Simulation summary

| Compound | System | Theory | Remark | Result |
|---|---|---|---|---|
| Ru (0001), bare | reaction C4H7O2* → C4H7O* + O* at a full inhibitor layer of butanoic acid (bound by nPrCOOH → C4H7O2* + ½ H2; 6.3 per nm²), 1.57 nm² cell | transition-state theory on r²SCAN+rVV10 | this method missed its lab check on layers' densities and losses; the products may lie far above their lowest places; with estimated vibrations | log10 of the backward rate constant (s⁻¹) at 250 °C 8.8 |
| amorphous HfO2 film surface with an areal OH density of 6.7/nm² | reaction [C4H9S]* + HfCp(OMe)3 → OMe* + [C4H9S]Hf(C5H5)(OMe)2 (HfCp(OMe)3 = (cyclopentadienyl)trimethoxohafnium) at a full inhibitor layer of butanethiol (bound by BuSH + OH* → C4H9S* + H2O; 3.3 per nm²), 1.19 nm² cell, gas at 10 Pa | transition-state theory on HSE06-D3(BJ)//r²SCAN+rVV10 | not checked against measurements; from a constrained structure, not a true saddle; in the adsorbed product the ligand only bridges to the surface; one patch of a glass that a learned potential made; with estimated vibrations | log10 of the backward rate constant (s⁻¹) at 250 °C 11.9 |
| bare Cu(111) | reaction C8H18O3P* + H2 → OctPO3H2 + H* at a full inhibitor layer of octylphosphonic acid (bound by OctPO3H2 → PC8H18O3* + ½ H2; 5.4 per nm²), 1.48 nm² cell, gas at 10 Pa | transition-state theory on r²SCAN+rVV10 | this method missed its lab check on layers' densities and losses; a higher saddle may lie on the way | log10 of the backward rate constant (s⁻¹) at 250 °C 9.1; log10 of the reaction probability per impingement at T = 250 °C -11.4 |
| F/NH-terminated amorphous Si3N4 (4.3 F nm⁻², 4.3 NH nm⁻²) | reaction Ru(PhEt)(Et-chd) → Ru(PhEt)* + Et-chd (Ru(PhEt)(Et-chd) = (1-ethyl-1,4-cyclohexadiene)(ethylbenzene)ruthenium), 1.16 nm² cell, gas at 10 Pa | transition-state theory on r²SCAN+rVV10 | this method missed its lab check on sticking probabilities; a higher saddle may lie on the way; a lower path may exist; an approximate top, which may be no true saddle; its edge-sharing tetrahedra may be unusually reactive; one patch of a glass that a learned potential made; the slab has a lower form | log10 of the backward rate constant (s⁻¹) at 250 °C 1.7; log10 of the reaction probability per impingement at T = 250 °C -16.2 |
| clean CoSi2(111) terminated by a Si-Co-Si trilayer | reaction MoCl5 → MoCl4* + Cl* at a full inhibitor layer of (dimethylamino)trimethylsilane (bound by SiMe3(NMe2) → SiC5H14N* + H*; 2.7 per nm²), less one molecule per cell,, 1.10 nm² cell, gas at 10 Pa | transition-state theory on rev-vdW-DF2//r²SCAN+rVV10 | not checked against measurements; from a constrained structure, not a true saddle; with estimated vibrations | log10 of the backward rate constant (s⁻¹) at 400 °C 11.3 |
| clean TiN(100) | reaction [C4H9S]* + WOCl4 → Cl* + [C4H9S]WOCl3* at a full inhibitor layer of butanethiol (bound by BuSH → C4H9S* + ½ H2; 5.6 per nm²), less one molecule per cell,, 1.78 nm² cell, gas at 10 Pa | transition-state theory on optB88-vdW//r²SCAN+rVV10 | not checked against measurements; from a constrained structure, not a true saddle; other bonds change too; the reference layer relaxed to a lower form; the top may be a constrained point on the way into the layer; with estimated vibrations | log10 of the backward rate constant (s⁻¹) at 400 °C 5.2 |
| a-Al2O3 (7.2 OH nm⁻²) holding the O-Ru(C5H5)* left by the reaction of bis(cyclopentadienyl)ruthenium with O-H*, which releases cyclopentadiene | reaction Ru(C5H5)* + H2 → RuH(C5H5)* + H* (with that H on an atom that held the fragment), 1.11 nm² cell, gas at 10 Pa | transition-state theory on rev-vdW-DF2//r²SCAN+rVV10 | not checked against measurements; one patch of a glass that a learned potential made; the slab has a lower form | log10 of the backward rate constant (s⁻¹) at 250 °C 8.5 |
| Co (0001), bare | reaction CoCp2 → C10H9Co* + H* (by C-H scission; CoCp2 = bis(cyclopentadienyl)cobalt) at a full inhibitor layer of butanethiol (bound by BuSH → C4H9S* + ½ H2; 6.1 per nm²), less one molecule per cell,, 1.47 nm² cell, gas at 10 Pa | transition-state theory on rev-vdW-DF2//r²SCAN+rVV10 | not checked against measurements; a higher saddle may lie on the way; an unconfirmed saddle; with estimated vibrations | log10 of the backward rate constant (s⁻¹) at 250 °C 7.8; log10 of the reaction probability per impingement at T = 250 °C -13.7 |
| Mo (110), bare | reaction C12H28NSi* → CH2* + C11H26NSi* at a full inhibitor layer of (dimethylamino)dimethyl(octyl)silane (bound by SiMe2(nOct)(NMe2) → SiC12H28N* + ½ H2; 2.6 per nm²), 1.54 nm² cell | transition-state theory on optB88-vdW//r²SCAN+rVV10 | r2SCAN+rVV10 missed its lab check on layers' densities and losses; an unconfirmed saddle; the products may lie far above their lowest places; with estimated vibrations | log10 of the backward rate constant (s⁻¹) at 250 °C 8.3 |
| hydroxylated (0001) surface of hexagonal La2O3 with 10.0 OH groups per nm² | reaction [C4H9S]* + MoCl5 → Cl* + [C4H9S]MoCl4 at a full inhibitor layer of butanethiol (bound by BuSH + OH* → C4H9S* + H2O; 5.8 per nm²), 1.20 nm² cell, gas at 10 Pa | transition-state theory on rev-vdW-DF2//r²SCAN+rVV10 | not checked against measurements; a higher saddle may lie on the way; an unconfirmed saddle; other bonds change too; the slab has a lower form; the surface has many forms, and lower ones may exist; with estimated vibrations | log10 of the backward rate constant (s⁻¹) at 400 °C -20.3 |
| W (110), bare | reaction C3H4F3S* → C3H4F3* + S* at a full inhibitor layer of CF3C2H4SH (bound by CF3C2H4SH → C3H4SF3* + ½ H2; 6.1 per nm²), 1.48 nm² cell | transition-state theory on optB88-vdW//r²SCAN+rVV10 | r2SCAN+rVV10 missed its lab check on layers' densities and losses; the products may lie far above their lowest places; the top and products are at different molecules of the layer; with estimated vibrations | log10 of the backward rate constant (s⁻¹) at 250 °C 4.4 |
| amorphous MoO3 with 4.1 OH per nm² (a model of molybdenum's native oxide), carrying the product of Ru(dmbd)(CO)3 → Ru(dmbd)(CO)2* + CO | reaction Ru(dmbd)(CO)2* + H2 → RuH(dmbd)(CO)2* + H* (with that H on an atom that held the fragment), 1.46 nm² cell, gas at 10 Pa | transition-state theory on HSE06-D3(BJ)//r²SCAN+rVV10 | not checked against measurements; from a constrained structure, not a true saddle; its electronic state is in doubt; one patch of a glass that a learned potential made; the precursor's own reaction is doubtful; the reference surface relaxed to a lower form; with estimated vibrations | log10 of the backward rate constant (s⁻¹) at 250 °C -0.8 |
| amorphous SiO2 with 4.1 OH per nm², carrying the product of O-H* + Ru(cymene)(chd) → O-Ru(cymene)(chd·H)* | reaction Ru(cymene)(chd·H)* + H2 → Ru(chd·H)(H2)* + cymene (with further changes of bonds), 1.45 nm² cell, gas at 10 Pa | transition-state theory on HSE06-D3(BJ)//r²SCAN+rVV10 | not checked against measurements; a lower path may exist; one patch of a glass that a learned potential made; other bonds change too; the precursor's own reaction is doubtful; the saddle covers only part of the step; the slab has a lower form; with estimated vibrations | log10 of the backward rate constant (s⁻¹) at 250 °C 8.4 |
| hydroxyl-covered wurtzite ZnO(0001) (bridging OH coverage 5.6 nm⁻²) | reaction [C6H6N]* + MoCl5 → Cl* + [C6H6N]MoCl4 at a full inhibitor layer of aniline (bound by aniline + OH* → C6H6N* + H2O; 4.9 per nm²), less one molecule per cell,, 1.44 nm² cell, gas at 10 Pa | transition-state theory on optB88-vdW//r²SCAN+rVV10 | not checked against measurements; from a constrained structure, not a true saddle; in the adsorbed product the ligand only bridges to the surface; its electronic state is in doubt; other bonds change too; the polar slab has an unscreened field; the reference layer relaxed to a lower form; with estimated vibrations | log10 of the backward rate constant (s⁻¹) at 400 °C -5.4 |
| native oxide of Co metal (wurtzite CoO(0001) model, 5.7 bridging OH groups per nm²) | reaction O-H* + MoO2Cl2 → O-MoO2Cl* + HCl at a full inhibitor layer of 3-hexyne (bound by hexyne + H* → C6H11*; 2.8 per nm²), less one molecule per cell,, 1.40 nm² cell, gas at 10 Pa | transition-state theory on HSE06-D3(BJ)//r²SCAN+rVV10 | not checked against measurements; other bonds change too; with estimated vibrations | log10 of the backward rate constant (s⁻¹) at 400 °C 9.1 |
| silicon (100)-(2×1) surface in which every dimer carries one OH group and one hydrogen atom (OH always on the same side of the row) | reaction O-H* + HfCp(NMe2)3 → O-Hf(C5H5)(NMe2)2* + HNMe2 (HfCp(NMe2)3 = (cyclopentadienyl)tris(dimethylamido)hafnium), 1.18 nm² cell, gas at 10 Pa | transition-state theory on r²SCAN+rVV10 | this method missed its lab check on sticking probabilities | log10 of the backward rate constant (s⁻¹) at 250 °C 7.2; log10 of the reaction probability per impingement at T = 250 °C 0.0 |
| clean distorted cubic-phase TaN(100) | reaction MoO2Cl2 → MoO2Cl* + Cl* at a full inhibitor layer of bis(dimethylamino)dimethylsilane (bound by SiMe2(NMe2)2 → SiC4H12N* + C2H6N*; 1.3 per nm²), 1.54 nm² cell, gas at 10 Pa | transition-state theory on optB88-vdW//r²SCAN+rVV10 | not checked against measurements; from a constrained structure, not a true saddle; its electronic state is in doubt; the ideal slab's distortion is peculiar to this cell; with estimated vibrations | log10 of the backward rate constant (s⁻¹) at 400 °C 8.4; log10 of the reaction probability per impingement at T = 400 °C 0.0 |
| disordered RuO2 layer on Ru(0001), with 3.8 OH per nm² (a model of ruthenium's native oxide) | reaction C3H9OSi* + H2O → C3H10OSi + OH* at a full inhibitor layer of (dimethylamino)trimethylsilane (bound by SiMe3(NMe2) + H* → SiC3H9* + C2H7N; 2.5 per nm²), 1.57 nm² cell, gas at 10 Pa | transition-state theory on r²SCAN+rVV10 | this method missed its lab check on layers' densities and losses; a higher saddle may lie on the way; a structure isn't fully relaxed; its electronic state is in doubt; one patch of a glass that a learned potential made | log10 of the backward rate constant (s⁻¹) at 250 °C 12.3 |
| hydroxylated monoclinic ZrO2 (-111) surface with a bridging OH density of 4.5 nm⁻² | reaction O-H* + Mo(cht)(CO)3 → O-Mo(CO)3(cht·H)* (Mo(cht)(CO)3 = tricarbonyl(cycloheptatriene)molybdenum), 1.33 nm² cell, gas at 10 Pa | transition-state theory on optB88-vdW//r²SCAN+rVV10 | r2SCAN+rVV10 missed its lab check on sticking probabilities; a lower, reacted state exists | log10 of the backward rate constant (s⁻¹) at 250 °C 10.3 |
| bare Rh(111) | reaction MoCl5 → MoCl4* + Cl* at a full inhibitor layer of butanethiol (bound by BuSH → C4H9S* + ½ H2; 7.0 per nm²), less one molecule per cell,, 0.99 nm² cell, gas at 10 Pa | transition-state theory on rev-vdW-DF2//r²SCAN+rVV10 | not checked against measurements; an inhibitor lifts off the surface, over an unknown barrier; each molecule is taken to wait as the bound ion; from a constrained structure, not a true saddle; includes a rearrangement of the surface; its electronic state is in doubt; r2SCAN+rVV10's magnetism here may be an artefact; the inhibitors move aside, over an unknown barrier; the reference layer relaxed to a lower form; the top may be a constrained point on the way into the layer; with estimated vibrations | log10 of the backward rate constant (s⁻¹) at 400 °C -13.5; log10 of the reaction probability per impingement at T = 400 °C -24.7 |
| Ge(100) (2×1) reconstructed surface with every dimer atom capped by one H | reaction Ge-H* + MoF6 → Ge-F* + MoHF5, 1.28 nm² cell, gas at 10 Pa | transition-state theory on rev-vdW-DF2//r²SCAN+rVV10 | this method missed its lab check on sticking probabilities; a higher saddle may lie on the way; the path was followed in a higher electronic state | log10 of the backward rate constant (s⁻¹) at 250 °C 11.4; log10 of the reaction probability per impingement at T = 250 °C -8.5 |
| GaN(0001), with OH on three in four of the top Ga atoms and H2O on the rest | reaction O-H* + MoCl5 → O-MoCl4* + HCl, 1.05 nm² cell, gas at 10 Pa | transition-state theory on ωB97M-V//r²SCAN+rVV10 | r2SCAN+rVV10 missed its lab check on sticking probabilities; a higher saddle may lie on the way; a lower, reacted state exists; other bonds change too; the polar slab has an unscreened field; the slab has a lower form | log10 of the backward rate constant (s⁻¹) at 250 °C 4.5 |
| clean C54-TiSi2(001) | reaction MoCl5 → MoCl4* + Cl* at a full inhibitor layer of ethanol (bound by EtOH → C2H5O* + H*; 5.1 per nm²), 1.57 nm² cell, gas at 10 Pa | transition-state theory on optB88-vdW//r²SCAN+rVV10 | not checked against measurements; from a constrained structure, not a true saddle; the inhibitors move aside, over an unknown barrier; the slab has a lower form; the top may be a constrained point on the way into the layer; with estimated vibrations | log10 of the backward rate constant (s⁻¹) at 400 °C 6.4 |